{"compound": "gas-phase dissociation NiPr2 → NiPr + iPr", "system": "parent molecule: diisopropylaminyl radical", "method": "CCSD(T)//ωB97X-D3(BJ)", "remark": "not checked against measurements", "bond strength (BDE, 0 K) [eV]": 3.12}